Simulation summary

| formula | space group | system | theory | remark | result |
|---|---|---|---|---|---|
| α-PbO2-type germanium dioxide(100) | Pbcn | 8.7 Å slab | PBE | - | E<sub>vac</sub> − E<sub>CBM</sub> 6.6 eV |
| tetragonal LiSb | P4/mmm | neutral antimony-on-lithium antisite (SbLi), supercell of 32 atoms | r2SCAN | doubtful | average DOS within approximately ±0.4 eV of the Fermi level 0.301 states/eV per atom |
| Na6MnCl8 | Fm-3m | neutral Cl vacancy (5-fold site), 30-atom cell | PBE+U | - | total spin moment per cell 9 μB; largest local magnetic moment (spin contribution) 4.638 μB |
| α-vanadium pentoxide | Pmmn | neutral oxygen vacancy (Vac<sub>O</sub>) (3-fold site), V-rich environment, 28 atoms per supercell | PBE+D3(BJ) | - | E<sub>f</sub> -1.0 eV |